We ran DFT-PBEsol on Mg-doped Rh(111) with 0.25 ML Mg substituted in the surface layer (remark: the added element's arrangement is assumed) and found that its εd − EF of surface-layer Rh is -1.72 eV.